Compound, Case, Method, Remark, Bader atomic charge q(S) in the electronic ground state [e]
zinc-blende ZnS(110) with a monolayer of H2S (one per top-layer Zn) that is one-third dissociated to SH and H, "surface S atom (bonded to Zn, and to W of the adsorbate; accepting 2 H bonds from S; 0.2 Å below the adsorbate-free surface's top heavy atom) beside the adsorbed product of the step S-H* + WF6 → S-WF5* + HF, surface coverage 0.82 nm⁻²", r2SCAN on r2SCAN+rVV10 geometries, "the surface is metastable, as it has a lower form; the product may have lower forms", -0.79
clean Ge(100)-p(2×2) surface with asymmetric dimers, "S atom (bonded to H and C, and to Ge of the surface) of intact adsorbed MeSH, surface coverage 0.78 nm⁻²", r2SCAN on r2SCAN+rVV10 geometries, -, 0.00